Crystal, Space group, Theory, Volume [Å³ per atom]
V2MnFe, "P4/mmm, No. 123", GGA-PBEsol, 11.4
Hf4TlSn2, "Cmmm, No. 65", GGA-PBEsol, 21.5